{"formula": "ordered Ba0.5Sr2.5Zn2", "sg": "P4/mmm, tetragonal", "xc": "DFT-r2SCAN", "electronic DOS at the Fermi energy [per eV per atom]": 0.76}
{"formula": "Mg4ZnSn", "sg": "R-3m, rhombohedral", "xc": "DFT-r2SCAN", "electronic DOS at the Fermi energy [per eV per atom]": 0.37}